Simulation summary

CoTiO3 (cobalt titanium trioxide) in R-3; r²SCAN; calculated bandgap energy: 0.73 eV; vs measured: band gap 2.28 eV